## Co2Pt3Pd2 [C2/m], no spin
optB88-vdW results
density of electronic states g(E) within roughly 0.4 eV on either side of the Fermi level: 1.946 states/eV per atom

## Fe2Co5Ni5 [C2/m], +0.5% biaxial strain in the (010) plane
HSE results
density of electronic states g(E) within roughly 0.4 eV on either side of the Fermi level: 0.283 states/eV per atom
near-EF spin polarization: -27.11 %
maximum local spin moment: 3.335 μB